Compound; Space group; Case; Method; Remark; Result
reaction Rh(EtCp)(chd)* → Rh(cyclo[C(CHCH3)CHCHCHCH])(chd)* + H* on Rh(211) precovered with 7.3 CO per nm²; -; 1.78 nm² cell, chd: 1,3-cyclohexadiene; RPBE//rev-vdW-DF2; it binds differently on the clean surface; ΔETS relative to the clean surface (gas-phase reference for both) 1.64 eV
monoclinic HfO₂; #14; pair made of S incorporated on the O sublattice and F incorporated on the O sublattice, charge 0, spin 1/2, on the O site with 3 Hf at a mean 2.08 Å and the O site with 3 Hf at a mean 2.08 Å, about C1 symmetry, nucleus: Hf with 7 O at 2.04 to 2.27 Å, 5.61 Å from the atom with the most spin; DD-PBE0 on HSE06 geometries; this charge is never the stable one; spin density integrated over the atom's Voronoi cell 0.005 electrons
a shorted capacitor of polar (Pca21) Hf0.5Zr0.5O2 (001) between Ti-ended TiN(111) electrodes; -; 8 cation planes thick, ordered alloy, rock-salt TiN strained to fit the film, abrupt single-domain model, polarization counted from cubic fluorite, with 1/2 O removed and 1/2 F added for each outermost cation at its top interface, polarized away from the top interface, planes counted from the interface that the polarization points away from; r²SCAN+rVV10; "not checked against measurements; the film became distorted at an interface"; "plane-resolved DOS at E = EF in cation plane no. 1 0.19 per eV per cation; plane-resolved DOS at E = EF in cation plane no. 2 0.016 per eV per cation; plane-resolved DOS at E = EF in cation plane no. 3 0.0012 per eV per cation; plane-resolved DOS at E = EF in cation plane no. 4 0.00026 per eV per cation; plane-resolved DOS at E = EF in cation plane no. 5 0.0012 per eV per cation; plane-resolved DOS at E = EF in cation plane no. 6 0.015 per eV per cation"
the reaction AlH3(N(CH3)3)* → AlH2(N(CH3)3)* + H* on Al-terminated RuAl(100) precovered with 1.9 chd per nm²; -; 1.61 nm² cell, chd: 1,3-cyclohexadiene; optB88-vdW//rev-vdW-DF2; the same calculation in rev-vdW-DF2 missed its lab check on clean surfaces' barriers; "activation energy (Ea) relative to the adsorbed reactant state 0.74 eV; Ea,app (from the gas-phase reactant) -1.58 eV"
monoclinic ZrO₂; -; pair made of a vacancy on the O sublattice and Nb incorporated on the Zr sublattice, charge -1, spin 1, on the O site with 4 Zr at a mean 2.21 Å, about C1 symmetry, nucleus: O with 3 Zr at 2.14 to 2.23 Å and 1 Nb at 2.25 Å, 2.25 Å from the atom with the most spin; DD-PBE0 on HSE06 geometries; -; "¹⁷O A_iso 1.37 MHz; ¹⁷O dipolar hyperfine coupling T (A∥ = a_iso + 2T) 1.34 MHz; ¹⁷O nuclear quadrupole coupling e²Qq/h -1.17 MHz; spin density integrated over the atom's Voronoi cell 0.061 electrons"
NiSi₂; #225; interstitial O atom, in equilibrium with H₂O and H₂ at 1 bar each, compound phases excluded; r²SCAN+rVV10 on rescaled r²SCAN geometries; not checked against measurements; "log₁₀ ceq (dissolved O atoms per host atom, T = 100 °C) -18.3; log₁₀ ceq (dissolved O atoms per host atom, T = 400 °C) -10.8; log₁₀ ceq (dissolved O atoms per host atom, T = 800 °C) -7.2"
Al₂O₃ (amorphous, 7.2 surface OH per nm²); -; "F atom (in F5W; bonded to W; accepting 2 H bonds from O; one of 4 alike) of the adsorbed product of the step O-H* + WF6 → O-WF5* + HF, θ = 0.90 nm⁻²"; r²SCAN ΔSCF on r²SCAN+rVV10 geometries; "not checked against measurements; one small patch, and a learned potential made the glass; the surface is metastable, as it has a lower form; the product may have lower forms"; "F 1s XPS chemical shift referenced to the F atom bonded to W in the free WF₆ molecule -2.43 eV; F 1s CLS in the initial-state approximation, relative to F bonded to W in isolated WF₆ molecules -1.57 eV; final-state contribution to the F 1s core-level shift relative to F bonded to W in gas-phase WF₆ -0.86 eV"
a-In-Zn-O (cation ratio In:Zn = 2:1); -; O atom (bonded to 1 In and 3 Zn at 1.93 to 2.24 Å), sample 6, generated by quenching, no defect introduced; HSE06 on r²SCAN geometries; "such values missed their lab check; a learned potential made the glass"; ¹⁷O quadrupolar coupling constant C_Q 1.23 MHz
gaseous Y(vinyl)3; -; name: trivinylyttrium; ωB97M-V//ωB97X-D3(BJ); -; "contribution of carbon 2p atomic orbitals to the molecular orbital that loses an electron on vertical ionization 67 %; contribution of hydrogen 1s atomic orbitals to the molecular orbital that loses an electron on vertical ionization 10 %; contribution of carbon 2s atomic orbitals to the molecular orbital that loses an electron on vertical ionization 9 %; contribution of yttrium 4d atomic orbitals to the molecular orbital that loses an electron on vertical ionization 9 %; hole-orbital RMS radius (vertical ionisation) 2.2 Å"
β-Si3N4(0001) with 6.0 NH2 and 6.0 NH per nm²; -; "etch step (*N)2Si(OH)2 + H2O(g) + H2O(g) → (*N)Si(OH)3 + *NH + H2O(g) (H2O breaking the Si-N back bond, with a second H2O as the proton's relay; once the site has reacted with 1 H2O; the site also has a dative bond to *NH2), 1.50 nm² cell"; r²SCAN+rVV10; "not checked against measurements; other bonds change too"; energy of reaction for the most favourable site examined, with reactants and products at infinite separation -1.68 eV
gaseous Mo(CH3C(O)O)F5; -; -; ωB97X-D3(BJ); -; magnitude of the dipole moment 2.90 D
bare zinc-blende ZnS(110); -; etch step CH3F(g) → CH3 (on 1 S) + F (on 1 Zn) (CH3F breaking its C-F bond), 1.22 nm² surface cell; transition-state theory on RPBE//r²SCAN+rVV10; not checked against measurements; "log10 of the rate of passing over the activation barrier in s⁻¹ per available site, gas reactant at 1 Torr, 25 °C -21.4; log10 of the rate of passing over the activation barrier in s⁻¹ per available site, gas reactant at 1 Torr, 250 °C -11.4; log10 of the rate of passing over the activation barrier in s⁻¹ per available site, gas reactant at 1 Torr, 600 °C -5.9"
amorphous phase of CaMgSi₂O₆; -; reaction Si-O + HF → Si-F + H-O of one molecule with one Si-O bond, at one typical 1.65 Å bond of the attacked SiO4 unit, leaving O shared by 2 Si with a bond angle of 121°, product-state values; r²SCAN+rVV10; "a learned potential made the glass; other bonds change too"; "Si–O distance (attacked atom to leaving atom) 3.42 Å; r(Si_attacked–F_molecule) 1.67 Å; distance between the F of the molecule and the transferred H 1.56 Å; O(leaving)–H(transferred) distance 0.97 Å"
clean Ag(111) single-crystal surface; -; ordered monolayer of the alcohol C12H26O (R-OH → RO* + ½ H2, R = dodecyl), molecules packed at 5.56 per nm², 2 to a cell; rev-vdW-DF2; "this kind of calculation missed its lab check; such changes were mostly too negative"; work function shift ΔΦ on coating -0.76 eV
tetragonal MoSi₂(110) surface (Mo/Si-terminated) containing one I-on-Si point defect at a depth of 2.3 Å; -; -; BEEF-vdW on rescaled rev-vdW-DF2 geometries; the same calculation in rev-vdW-DF2 missed its lab check on pure metals; "formation energy of substitutional I on the Si site relative to HI(g) − 1/2 H₂(g) and Si(s) 4.40 eV; E_segr from a like site at 4.5 Å depth to this site (negative if exothermic) -0.38 eV"
coherent epitaxial film of Al₀.₂₅Ga₀.₇₅N on the (0001) surface of GaN; -; "Ga atom (bonded to 3 N at 1.97 to 2.08 Å and 1 Ga at 2.67 Å; 1.8 Å from the defect's centre; 0.9 Å into the GaN from the interface at the Ga face (0001) of GaN) at an N vacancy (charge -1; 1.6 Å into the GaN from the interface at the Ga face (0001) of GaN) in a stack"; HSE06 ΔSCF; "atoms' shifts narrowly missed their lab check; one small model of the interface; the alloy is an ordered stand-in"; ΔBE(Ga 2p) vs. the interior average of defect-free GaN -0.79 eV